formula  space group  system  functional  remark  result
tetragonal CoNi<sub>6</sub>Ga  P4/mmm  -  MACE-MPA-0 (machine-learned potential)  -  second-order elastic constant C<sub>44</sub> 122.2 GPa; Voigt-Reuss-Hill Poisson ratio ν<sub>VRH</sub> 0.298; longitudinal wave velocity of the polycrystalline aggregate 5.946 km/s; transverse wave speed c<sub>T</sub> in a polycrystalline solid 3.189 km/s; elastic Debye temperature θ<sub>D</sub> 473.8 K
rhombohedral Al<sub>4</sub>As<sub>3</sub>Sb  R3m  +1% uniaxial strain along [0001]  HSEsol  -  calculated band gap 1.13 eV
Hf3Sn  Pm-3m  -  r2SCAN  -  formation energy per atom -0.27 eV atom⁻¹
orthorhombic Si<sub>13</sub>C  Imm2  at 5 GPa  PBEsol  -  volume 17.6 Å³/atom
C10H6Al2F4N4  C2/m  -  HISS  -  calculated smallest valence-to-conduction band gap at the same k-point 5.318 eV; reciprocal of the direction-averaged inverse hole effective mass 3.256 m_0
orthorhombic KAlSTe  I2<sub>1</sub>2<sub>1</sub>2<sub>1</sub>  -  r2SCAN  doubtful: it includes the strain energy of another functional's geometry  formation energy per atom -1.18 eV atom⁻¹
cubic IrAgZnGa  F-43m  -  PBEsol  -  bulk modulus K 172 GPa
trigonal Ni<sub>5</sub>Co<sub>2</sub>SiGe<sub>3</sub>  P3m1  +1.8% shear strain between [1-100] and [11-20]  r2SCAN  -  density of electronic states g(E) within roughly 0.4 eV on either side of the Fermi level 0.640 states/eV per atom; E<sub>strain</sub> 0.748 meV/atom; stress in shear 1.104 GPa
Pu2O2S  P-3m1  -  PBEsol  -  formation energy per atom -2.91 eV atom⁻¹
monoclinic C<sub>4</sub>H<sub>10</sub>N<sub>2</sub>S<sub>4</sub>  P2<sub>1</sub>/c  +4.5% shear strain between [010] and [001]  r²SCAN+D4  -  reciprocal of the direction-averaged inverse hole effective mass 1.346 m_0
hexagonal V<sub>3</sub>Nb<sub>3</sub>Ge<sub>2</sub>Si  P-62m  spins alternating (0001) planes  PBEsol  -  total magnetic moment per atom 0.00 Bohr magnetons per atom
cubic potassium manganese chloride  -  -  PBEsol+U  -  calculated band gap 4.14 eV
monoclinic LiTlBr<sub>2</sub>Cl<sub>2</sub>  Cm  -  B1WC  -  calculated smallest valence-to-conduction band gap at the same k-point 2.650 eV
rhombohedral V<sub>6</sub>W  R-3  on the lattice of Ta6W  r2SCAN  -  nearest-neighbor distance averaged over all atoms 2.763 Å; V-site bond length averaged over the 14 nearest neighbours 3.045 Å
rhombohedral BaOsF<sub>6</sub>  R-3m  at 2.5 GPa  HSE06  -  total magnetic moment per atom 0.25 Bohr magnetons per atom
tetragonal HfZrCo<sub>2</sub>Pt<sub>2</sub>Zn<sub>2</sub>  P-4m2  on the lattice of HfZrCo2Ni2Zn2  HISS  -  total magnetic moment per atom 0.25 Bohr magnetons per atom
monoclinic AgCuO<sub>2</sub>  P2<sub>1</sub>/c  -  MACE-MPA-0 (machine-learned potential)  -  formation energy per atom -0.46 eV atom⁻¹
cubic double perovskite strontium aluminum niobate  -  +0.75% biaxial strain in the (111) plane  HSE06  -  calculated band gap 4.54 eV
triclinic La<sub>2</sub>Y<sub>3</sub>PdPt  P-1  +1.5% biaxial strain in the (001) plane, other dimensions held  r2SCAN  -  density of electronic states g(E) within roughly 0.4 eV on either side of the Fermi level 1.170 states/eV per atom; E<sub>strain</sub> 4.433 meV/atom; average in-plane stress (tensile positive) 1.583 GPa
YAlGeO5  Pbam  -  r2SCAN  -  calculated band gap 4.75 eV
orthorhombic FeAg<sub>3</sub>F<sub>7</sub>  Cmmm  +5.4% shear strain between [100] and [001]  PBEsol  -  calculated band gap 0.00 eV
cubic AgW<sub>3</sub>  Fm-3m  on the lattice of FeW3  PBEsol  without LO-TO splitting  ω<sub>max</sub>(Γ) 204 cm⁻¹
rhombohedral K<sub>2</sub>MnGeF<sub>6</sub>  R-3  -2% biaxial strain in the (0001) plane  WC  -  maximum site-projected spin moment 4.542 Bohr magnetons
rhombohedral Sn<sub>2</sub>Ge<sub>3</sub>Se<sub>3</sub>Te<sub>2</sub>  R-3m  -  HSE06  -  calculated band gap 0.19 eV